amorphous InGaZnO4, O atom (of a hydroxyl; neighbours Ga at 1.96 Å (which has 4 O), Zn at 2.03 Å (4 O), Zn at 2.32 Å (4 O); H at 0.974 Å; 0.97 Å from the defect) at an O vacancy holding two H (charge +2; as one H on metal and a hydroxyl; the missing O was bonded to 1 Ga and 3 Zn; nearest metals Zn at 1.8 Å, Zn at 1.9 Å, Zn at 2.7 Å, Ga at 3.1 Å and In at 3.4 Å) by LAK ΔSCF on r2SCAN geometries (remark: a learned potential made the glass; without the cell's charged background, about 0.2 eV higher per unit of positive charge) => O 1s core-level binding energy shift relative to the O average in the defect-free film 2.15 eV